Computed values

At the SevenNet-l3i5 (machine-learned potential) level, the (100) facet of orthorhombic HfSnO4 (Cmmm) (film thickness 10.1 Å) shows a surface energy of 0.94 J/m². At the DFT-LDA level, triclinic Si5C7 (P1) shows a theoretical band gap of 0.83 eV.